Computed values

rMS-RPBEl gives orthorhombic Ca2AgSi3 (space group Fmmm, No. 69) a DOS within ~0.4 eV of EF of 0.198 states/eV per atom.
HISS predicts that Ni2ZnSn2Pb2 (space group Cm) has a DOS within ~0.4 eV of EF of 0.311 states/eV per atom and a ΔH_mix relative to Ni2ZnSn4 (R-3m) and Ni2ZnPb4 (R-3m) of 25.18 meV/atom.
r2SCAN meta-GGA predicts that matlockite-type europium oxychloride has a DOS within ~0.4 eV of EF of 0.590 states/eV per atom, a spin polarization near EF of 99.81 % and a highest spin magnetic moment among all atomic sites of 6.078 μ_B.
HSE06 hybrid DFT predicts that Zn substituting for Si in Mn5Si3-type Zr5Si3 (space group P63/mcm) (1 in 12) has a DOS within ~0.4 eV of EF of 0.378 states/eV per atom.